Calculated properties

When the etch step HF(g) → F (on 1 Ga) + H (on 1 P) (HF splitting its H-F bond, starting over Ga and P) on bare GaP(110) (1.25 nm² cell) is calculated with r2SCAN+rVV10 (remark: not checked against measurements), the adsorption energy of the unreacted molecule (negative = exothermic) is -0.67 eV, the reaction energy from the separated reactants to the product is -1.04 eV and the relative energy of the most energetically favourable product found for the same dissociation (separated reactants taken as zero, bonding possibly unlike that in the equation) is -1.26 eV.

We ran HSE06-D3(BJ)//r2SCAN+rVV10 on the etch step (*Ge)GeHF2 + HF(g) → *GeH + GeHF3(g) (HF breaking the last Ge-Ge back bond) on (111) surface of germanium with every outermost atom terminated by a single hydrogen atom (A_cell = 1.25 nm²) (remark: not checked against measurements) and found that its adsorption energy of the pre-reaction complex (negative if exothermic) is -0.34 eV, its net energy change from isolated reactants to isolated products is 0.24 eV, its final-state energy relative to the separated reactants (products still adsorbed) is 0.00 eV and its E_des of the gaseous product is 0.24 eV.